| Crystal | Symmetry | Case | Functional | Result |
|---|---|---|---|---|
| Zr4CuGe | #124 | - | r2SCAN | phonon-limited resistivity at 300 K along the best direction in r2SCAN 63.79 μΩ cm; ratio of the highest to the lowest resistivity by direction in r2SCAN 2.38; phonon-limited resistivity at 77 K by Ziman's formula in r2SCAN 18.31 μΩ cm; rise of the phonon-limited resistivity with temperature at 300 K in r2SCAN 0.354 % per K; Drude lifetime of the electrons at 300 K in r2SCAN 5.1 fs; plasma energy in r2SCAN 3.03 eV |
| AgZn2InTe4 | #121 | start: r²SCAN | G0W0@r2SCAN | least direct gap by G0W0 from r2SCAN 1.64 eV; excess of the least direct gap over the band gap by G0W0 from r2SCAN 0.00 eV |
| CuAlS2 | P-4m2 | carriers: holes | PBEsol, with the gap widened to HSE06's | electronic permittivity with the gap widened to HSE06's 5.6; static permittivity with the gap widened to HSE06's 7.7 |
| NaSbS2 | #12 | - | r2SCAN+rVV10 | lowest optical vibration at Γ -170 cm⁻¹; highest vibration at Γ, with the longitudinal shift 346 cm⁻¹ |
| Zn3Te2Se | #9 | - | r2SCAN+rVV10 | lattice thermal conductivity along a at 300 K by the Boltzmann equation in r2SCAN 11.12 W/(m K); lattice thermal conductivity along b at 300 K by the Boltzmann equation in r2SCAN 10.03 W/(m K); lattice thermal conductivity along c at 300 K by the Boltzmann equation in r2SCAN 11.31 W/(m K); free path beyond which half of the heat is carried at 300 K by the Boltzmann equation in r2SCAN 147.2 nm; mean lattice thermal conductivity with one isotope of each element at 300 K by the Boltzmann equation in r2SCAN 11.08 W/(m K); share of the heat-carrying phonons' scattering that is by four-phonon collisions at 300 K by the Boltzmann equation in r2SCAN 15.0 % |
| SrMg2Ga2N4 | Cm | - | HSE06 | lattice thermal conductivity along a at 300 K by the Boltzmann equation in HSE06 7.16 W/(m K); lattice thermal conductivity along b at 300 K by the Boltzmann equation in HSE06 13.13 W/(m K); lattice thermal conductivity along c at 300 K by the Boltzmann equation in HSE06 6.88 W/(m K); free path beyond which half of the heat is carried at 300 K by the Boltzmann equation in HSE06 41.8 nm; mean lattice thermal conductivity with one isotope of each element at 300 K by the Boltzmann equation in HSE06 9.11 W/(m K); share of the heat-carrying phonons' scattering that is by four-phonon collisions at 300 K by the Boltzmann equation in HSE06 7.0 % |
| RaIn2P2 | #194 | - | r2SCAN+rVV10, without spin-orbit coupling, at 300 K | density-of-states mass of the electrons 0.08 mₑ; density-of-states mass of the holes 0.20 mₑ |
| Sr2HfO4(110) surface | #138 | - | r2SCAN | surface energy 1.1 J/m² |